Calculated properties

With r2SCAN, we obtain for Na on Ca's site next to a vacancy of Ca in CaF2 (Fm-3m) (remark: the host may rearrange around Na_Ca–v_Ca(-1); the host may rearrange around v_Ca(0)) an association energy for (Na_Ca-V_Ca)[-1] from Na_Ca[-1] + V_Ca[0] (> 0 is attractive) of 0.66 eV.
With r2SCAN, we obtain for a self-trapped hole in NaBH4 (P42/nmc) a stabilisation energy of the self-trapped state of 1.46 eV, a level position above the VBM of 3.78 eV, a lattice deformation energy of 2.32 eV and a hopping energy barrier E_hop of 0.11 eV.
Calculations on the (001) surface plane of Gd₂Zn(SO₄)₂(TeO₃)₂ (P1̄, triclinic) (top layer a half-occupied layer of Zn, then O) with r2SCAN yield a surface energy per unit area of 0.59 J/m2.
With PBE0, we obtain for F on O's site next to Si on Al's site in rhombohedral LaAlO3 (R-3c) an association energy for (F_O-Si_Al)[+2] from F_O[+1] + Si_Al[+1] (> 0 is attractive) of -0.25 eV.
With r2SCAN, we obtain for shandite Co₃InSnS₂ a nearest-neighbour bond length d(Co–S) of 2.15 angstrom, a nearest-neighbour bond length d(Co–Sn) of 2.63 angstrom and a nearest-neighbour bond length d(Co–In) of 2.72 angstrom.
With r2SCAN, we obtain for the (001) surface plane of orthorhombic YPdAl (top layer Y, then Pd) a workfunction of 3.24 eV.
With r²SCAN+rVV10, we obtain for the (010) surface plane of Tl₄S₃ (P2₁/c, monoclinic) (top layer a half-occupied layer of Tl, then S, from the bulk band edges) an IP of 4.62 eV.
Calculations on F on C's site next to interstitial F in 4H-SiC (P63mc) with HSE06 yield a charge-state transition level (+2/+1) referenced to the VBM of 2.28 eV, a charge-state transition level (+2/+1) under the CBM of 0.86 eV, a charge-state transition level (+1/0) referenced to the VBM of 2.71 eV and a charge-state transition level (+1/0) under the CBM of 0.43 eV.